| Crystal | Case | Method | Remark | Result |
|---|---|---|---|---|
| the reaction CH2CC* → CHCC* + H* on Ru(0001) | - | rev-vdW-DF2 | - | C-H distance in the transition state (breaking bond) 1.55 Å; magnitude of the transition state's imaginary frequency (rigid slab) 868 cm-1; net Bader charge on the adsorbate in the transition state -0.81 e; zero-point correction to the forward barrier -0.13 eV |
| the reaction CH2CHC(O)CCHC* + O* → CHCHC(O)CCHC* + OH* on Mo(110) | - | rev-vdW-DF2 | - | C-H distance in the transition state (breaking bond) 1.57 Å; H-O distance in the transition state (forming bond) 1.24 Å; magnitude of the transition state's imaginary frequency (rigid slab) 1494 cm-1; net Bader charge on the adsorbate in the transition state -3.73 e; zero-point correction to the forward barrier -0.18 eV |
| the reaction Ir(MeCp)(chd)* + O* → Ir(cyclo[CH2CHCHCHCHCH])(MeCp)* + OH* on Ir(211) | chd: 1,3-cyclohexadiene | rev-vdW-DF2 | a much lower path may exist | C-H distance in the transition state (breaking bond) 1.39 Å; H-O distance in the transition state (forming bond) 1.47 Å; magnitude of the transition state's imaginary frequency (rigid slab) 1207 cm-1; net Bader charge on the adsorbate in the transition state -0.72 e; zero-point correction to the forward barrier -0.11 eV |
| reaction Rh(Cp)* → Rh(cyclo[CCHCHCHCH])* + H* on Rh(111) | - | rev-vdW-DF2 | - | C-H distance in the transition state (breaking bond) 1.54 Å; magnitude of the transition state's imaginary frequency (rigid slab) 788 cm-1; net Bader charge on the adsorbate in the transition state 0.14 e; zero-point correction to the forward barrier -0.19 eV |
| dissociation of adsorbed CHCHCHO into adsorbed CHCHCO and H on Cu(111) | - | rev-vdW-DF2 | - | C-H distance in the transition state (breaking bond) 1.69 Å; magnitude of the transition state's imaginary frequency (rigid slab) 642 cm-1; net Bader charge on the adsorbate in the transition state -0.68 e; zero-point correction to the forward barrier -0.19 eV |